- SrRh₅P₂ in Immm, No. 71: DFT-r2SCAN bulk modulus 166 GPa